Simulation summary

formula & case & functional & remark & result \\
\hline
partially F-substituted Ge(111):H (one H per top Ge atom, 4.8 H nm⁻² exchanged for F) & 1.25 nm² cell & r²SCAN+rVV10 & - & pre-modification mean Bader charge of surface Ge that becomes bonded to 1 added F 0.31 e; mean QTAIM (Bader) atomic charge of surface Ge in the modified surface, 1 added F attached 0.70 e; mean interatomic distance, prior to modification, along the Ge–Ge back bonds that stay intact, for surface Ge binding 1 added F 2.438 Å; d$_{bb}$(Ge–Ge), mean over intact back bonds, after modification, surface Ge bonded to 1 added F 2.433 Å \\
AlN(10-10), with one OH on each top Al and one H on each top N, after replacing 2.2 OH per nm² by Br & 0.93 nm² cell & r²SCAN+rVV10 & the starting surface has a lower form & pre-modification mean Bader charge of surface Al that becomes bonded to 1 added Br 2.52 e; mean QTAIM (Bader) atomic charge of surface Al in the modified surface, 1 added Br attached 2.48 e; mean interatomic distance, prior to modification, along the Al–N back bonds that stay intact, for surface Al binding 1 added Br 1.893 Å; ⟨d(Al–N)⟩ of the intact back bonds after modification for surface Al bonded to 1 of the added Br atoms 1.882 Å \\
GaN(0001) (0.75 ML NH$_2$ and 0.25 ML NH$_3$ filling the Ga top sites) + 3.8 HCl adsorbed per nm² & 1.05 nm² cell & r²SCAN+rVV10 & a rebuilt layer, which a real surface needn't reach; the polar slab has an unscreened field & pre-modification mean Bader charge of surface N that becomes bonded to 1 added H -1.54 e; mean QTAIM (Bader) atomic charge of surface N in the modified surface, 1 added H attached -1.44 e; mean interatomic distance, prior to modification, along the N–Ga back bonds that stay intact, for surface N binding 1 added H 1.944 Å; ⟨d(N–Ga)⟩ of the intact back bonds after modification for surface N bonded to 1 of the added H atoms 1.947 Å \\
Si(100)-(2×1), with one H on each dimer atom, after adsorbing 2.5 HF per nm² & 1.18 nm² cell & r²SCAN+rVV10 & a rebuilt layer, which a real surface needn't reach & pre-modification mean Bader charge of surface Si that becomes bonded to 1 added H 0.45 e; mean QTAIM (Bader) atomic charge of surface Si in the modified surface, 1 added H attached 1.15 e \\
SrO-terminated tetragonal SrTiO$_3$(001), initially bare, with 2.5 O per nm² each replaced by 2 Br & 1.21 nm² cell & r²SCAN+rVV10 & a rebuilt layer, which a real surface needn't reach & pre-modification mean Bader charge of surface Sr that becomes bonded to 2 added Br 1.61 e; mean QTAIM (Bader) atomic charge of surface Sr in the modified surface, 2 added Br attached 1.60 e; mean interatomic distance, prior to modification, along the Sr–O back bonds that stay intact, for surface Sr binding 2 added Br 2.662 Å; ⟨d(Sr–O)⟩ of the intact back bonds after modification for surface Sr bonded to 2 of the added Br atoms 2.662 Å \\